r2SCAN run on AgAu3Zn (P-1) finished: unscreened free-carrier plasma energy ħω_p = 7.40 eV, smallest principal Drude plasma energy ħω_p = 6.87 eV, quasi-static Q_LSPR (−ε1/ε2) at 633 nm = 3.3, solar absorptance αs (opaque) = 18 %, light transmittance τv of a 10 nm layer = 47 %, hyperbolic bandwidth = 0.00 eV
r2SCAN run on Ti2Pd5Pt5 (C2/m) finished: unscreened free-carrier plasma energy ħω_p = 3.20 eV, smallest principal Drude plasma energy ħω_p = 2.96 eV, lowest plasmon frequency = 22.04 eV, quasi-static Q_LSPR (−ε1/ε2) at 633 nm = 0.08, solar absorptance αs (opaque) = 33 %, light transmittance τv of a 10 nm layer = 11 %
r2SCAN run on TaV2Mo8 (C2/m) finished: unscreened free-carrier plasma energy ħω_p = 6.57 eV, smallest principal Drude plasma energy ħω_p = 6.16 eV, lowest plasmon frequency = 11.10 eV, quasi-static Q_LSPR (−ε1/ε2) at 633 nm = 0.06, solar absorptance αs (opaque) = 34 %, light transmittance τv of a 10 nm layer = 15 %
r2SCAN run on SrGaGe2 (P-3m1) finished: unscreened free-carrier plasma energy ħω_p = 2.07 eV, smallest principal Drude plasma energy ħω_p = 1.43 eV, lowest plasmon frequency = 13.73 eV, solar absorptance αs (opaque) = 54 %, light transmittance τv of a 10 nm layer = 23 %, hyperbolic bandwidth = 0.00 eV
r2SCAN run on Zr2Ta2Rh (I4/mmm) finished: unscreened free-carrier plasma energy ħω_p = 4.54 eV, smallest principal Drude plasma energy ħω_p = 3.00 eV, lowest plasmon frequency = 19.41 eV, quasi-static Q_LSPR (−ε1/ε2) at 633 nm = 0.17, solar absorptance αs (opaque) = 36 %, light transmittance τv of a 10 nm layer = 20 %
r2SCAN run on V12Rh3Ir (Pmmm) finished: unscreened free-carrier plasma energy ħω_p = 3.73 eV, smallest principal Drude plasma energy ħω_p = 3.65 eV, lowest plasmon frequency = 10.86 eV, quasi-static Q_LSPR (−ε1/ε2) at 633 nm = 0.29, solar absorptance αs (opaque) = 33 %, light transmittance τv of a 10 nm layer = 12 %
r2SCAN run on Ca2MgPt3Si4 (P-4m2) finished: unscreened free-carrier plasma energy ħω_p = 5.12 eV, smallest principal Drude plasma energy ħω_p = 4.11 eV, lowest plasmon frequency = 16.66 eV, quasi-static Q_LSPR (−ε1/ε2) at 633 nm = 0.74, solar absorptance αs (opaque) = 37 %, light transmittance τv of a 10 nm layer = 43 %
r2SCAN run on CaIrZn (Imma) finished: unscreened free-carrier plasma energy ħω_p = 3.76 eV, smallest principal Drude plasma energy ħω_p = 3.28 eV, lowest plasmon frequency = 11.81 eV, quasi-static Q_LSPR (−ε1/ε2) at 633 nm = 0.32, solar absorptance αs (opaque) = 40 %, light transmittance τv of a 10 nm layer = 31 %
r2SCAN run on CaLaAu2 (P2_1/m) finished: unscreened free-carrier plasma energy ħω_p = 3.29 eV, smallest principal Drude plasma energy ħω_p = 2.97 eV, lowest plasmon frequency = 11.16 eV, quasi-static Q_LSPR (−ε1/ε2) at 633 nm = 0.63, solar absorptance αs (opaque) = 41 %, light transmittance τv of a 10 nm layer = 47 %
r2SCAN run on AuTi3S6 (R-3) finished: unscreened free-carrier plasma energy ħω_p = 2.15 eV, smallest principal Drude plasma energy ħω_p = 1.37 eV, lowest plasmon frequency = 20.02 eV, solar absorptance αs (opaque) = 62 %, light transmittance τv of a 10 nm layer = 41 %, hyperbolic bandwidth = 0.00 eV
r2SCAN run on TiNb11 (Cmmm) finished: unscreened free-carrier plasma energy ħω_p = 6.22 eV, smallest principal Drude plasma energy ħω_p = 5.64 eV, lowest plasmon frequency = 10.59 eV, quasi-static Q_LSPR (−ε1/ε2) at 633 nm = 0.20, solar absorptance αs (opaque) = 30 %, light transmittance τv of a 10 nm layer = 24 %
r2SCAN run on Ag6GaAl (R-3) finished: unscreened free-carrier plasma energy ħω_p = 6.09 eV, smallest principal Drude plasma energy ħω_p = 5.85 eV, quasi-static Q_LSPR (−ε1/ε2) at 633 nm = 1.2, solar absorptance αs (opaque) = 23 %, light transmittance τv of a 10 nm layer = 28 %, hyperbolic bandwidth = 0.00 eV
r2SCAN run on Cu2RhSn (P4/mmm) finished: unscreened free-carrier plasma energy ħω_p = 5.97 eV, smallest principal Drude plasma energy ħω_p = 4.52 eV, lowest plasmon frequency = 15.42 eV, quasi-static Q_LSPR (−ε1/ε2) at 633 nm = 0.22, solar absorptance αs (opaque) = 40 %, light transmittance τv of a 10 nm layer = 34 %
r2SCAN run on Mn6FeSnN2 (P4/mmm) finished: unscreened free-carrier plasma energy ħω_p = 3.12 eV, smallest principal Drude plasma energy ħω_p = 3.01 eV, lowest plasmon frequency = 15.20 eV, solar absorptance αs (opaque) = 48 %, light transmittance τv of a 10 nm layer = 29 %, hyperbolic bandwidth = 0.00 eV
r2SCAN run on TiTaInC (P-6m2) finished: unscreened free-carrier plasma energy ħω_p = 3.10 eV, smallest principal Drude plasma energy ħω_p = 2.37 eV, lowest plasmon frequency = 16.59 eV, solar absorptance αs (opaque) = 48 %, light transmittance τv of a 10 nm layer = 25 %, hyperbolic bandwidth = 0.00 eV
r2SCAN run on HfZr2InB (P4/mmm) finished: unscreened free-carrier plasma energy ħω_p = 3.49 eV, lowest plasmon frequency = 0.71 eV, transparency window width above the plasmon energy = 0.03 eV, solar absorptance αs (opaque) = 52 %, light transmittance τv of a 10 nm layer = 20 %, hyperbolic bandwidth = 0.00 eV